## bare Mo(110), surface Mo atom (bonded to 10 Mo, and to 2 C of the adsorbate; level with the adsorbate-free surface's top heavy atom; one of 2 alike) beside intact adsorbed 3-hexyne, coverage 0.89 per nm²
r²SCAN+rVV10 results
min. Mo-Mo bond distance: 2.70 Å
maximum bond distance r_max(Mo–Mo): 3.19 Å
d_min(Mo_surf–C_ads): 2.31 Å
largest Mo(surface)–C(adsorbate) bond distance: 2.32 Å